Computed values

According to r2SCAN+U, the barium manganese ruthenium oxide Ba3MnRu2O9 (P-3m1) has a u_rms,∥c(Ba, 298 K) of 0.075 Å, an rms displacement of Ba perpendicular to c at 298 K of 0.075 Å, a u_rms,∥c(Mn, 298 K) of 0.073 Å, an rms displacement of Mn perpendicular to c at 298 K of 0.075 Å, a u_rms,∥c(Ru, 298 K) of 0.053 Å and an rms displacement of Ru perpendicular to c at 298 K of 0.054 Å.
At the r2SCAN meta-GGA level, SrRu4Sb12 (Im-3) shows a mean phonon frequency ⟨ω⟩ for Sr atoms of 80 cm-1, a mean phonon frequency ⟨ω⟩ for Ru atoms of 175 cm-1 and a mean phonon frequency ⟨ω⟩ for Sb atoms of 129 cm-1.
According to r2SCAN meta-GGA, Na3Al(HPO4)(PO4)(OH) (C2/m) has an average on-site harmonic force constant for sodium of 64 N/m, an average on-site harmonic force constant for aluminum of 318 N/m, an average on-site harmonic force constant for hydrogen of 249 N/m, an average on-site harmonic force constant for phosphorus of 1049 N/m and an average on-site harmonic force constant for oxygen of 376 N/m.
According to r2SCAN meta-GGA, intermetallic SrIr2In2 (I4/mmm) has a plasma frequency of 4.4 eV, an rms Fermi velocity of 0.66 ×10⁶ m/s, an electronic density of states N(EF) for both spin directions of 0.38 per eV per atom, a λ of 0.30, a λtr of 0.29 and an energy below which phonons contribute 50% of the transport coupling constant λtr of 8.7 meV.